Simulation summary

Calculations on the (100) surface of Pd4Au5 (space group I4/mmm) (8.5 Å film) with DFT (LDA) (remark: doubtful) yield a work function Φ of 5.29 eV.